Cu$_2$Ta$_4$O$_{11}$ (C2/c) by the study of doping limits (r²SCAN, against HSE06's band edges) => depth of the n-type pinning level below the bottom of the conduction band 2.02 eV, p-type pinning energy relative to the VBM 0.60 eV